Calculations on IrK2O4 (001) in C2/m (5.8 Å thick film) with HSE06 hybrid DFT yield an ionization energy of 4.07 eV.
With PET-OMat-S (machine-learned potential), we obtain for Co4Fe4Ni5 in I4/m a compression modulus of 184 GPa.
With DFT (PBEsol), we obtain for Cu4In4La3 in I-43m a density ρ of 7.646 g/cm^3, a nearest-neighbor distance averaged over all atoms of 2.700 angstrom, an a-axis lattice constant of 7.889 angstrom and an average distance from In to its 4 nearest neighbors of 2.648 angstrom.
Calculations on Al5CoCu2NiRu in Amm2 with SevenNet-l3i5 (machine-learned potential) yield a compression modulus of 163 GPa.
Calculations on a neutral Si-on-Ge antisite (site 1 of 7) in SnGe7Si4 in Pm (24-atom cell) with GFN1-xTB (tight binding) yield a calculated HOMO-LUMO energy gap ΔEHL of 0.062 eV.
With HSE06 hybrid DFT, we obtain for AuCa2Pd (110) in Fm-3m (7.5 Å thick film) a work function φ of 3.00 eV.
With rVV10, we obtain for a neutral Se vacancy (site 2 of 4) in MoVPt2Se8 in P2 (24-atom cell, from the pure elements) a ΔEf of 0.97 eV.
With HSE06 hybrid DFT, we obtain for the (110) surface of MoIr2Al in P4/mmm (4.0 Å film) a work function φ of 4.84 eV.
With HISS, we obtain for a (11-20) film of SrCuAs (about 8 Å thick (on the ordered crystal's own axes), with P for the outermost As) an ionization energy of 3.52 eV.
With DFT (PBEsol), we obtain for the point defect Sb_As in AsGe2La4 in I-42d (1 out of 4) a density of states within about 0.4 eV of the Fermi energy of 0.707 states/eV per atom.
With HSEsol+SOC, we obtain for NaCl-type barium telluride a calculated band gap of 1.86 eV.
With DFT (PBEsol), we obtain for Se substituting for Br in CaHSBr in P63mc (1 in 18) a net spin magnetisation per cell of 1 μ_B and a highest spin moment of any atom of 0.619 μ_B.